Computed values

crystal  system  functional  remark  ΔEa vs Ta self-diffusion, vacancy hop (barrier difference − binding) [eV]
amorphous Ir45Ta55 with one Ta atom replaced by Be  site average  PBEsol on r²SCAN geometries  the same calculation in r2SCAN missed its lab check; a learned potential made the glass; only 2 sites gave a value; sites were chosen for an easy hop of the host's atom  0.82
amorphous Ni50Ta50 with one Ta atom replaced by Au  site average  RPBE on r²SCAN geometries  the same calculation in r2SCAN missed its lab check; a learned potential made the glass; only 2 sites gave a value; sites were chosen for an easy hop of the host's atom  -0.01
amorphous Cu50Ta50 with one Ta atom replaced by Sb  site average  RPBE on r²SCAN geometries  the same calculation in r2SCAN missed its lab check; a learned potential made the glass; only 2 sites gave a value; sites were chosen for an easy hop of the host's atom  -0.39
amorphous Ni50Ta50 with one Ta atom replaced by Ga  site average  r2SCAN  this method missed its lab check; a learned potential made the glass; only 2 sites gave a value; sites were chosen for an easy hop of the host's atom  0.15
amorphous Ni50Ta50 with one Ta atom replaced by Ag  site average  RPBE on r²SCAN geometries  the same calculation in r2SCAN missed its lab check; a learned potential made the glass; only 2 sites gave a value; sites were chosen for an easy hop of the host's atom  -0.26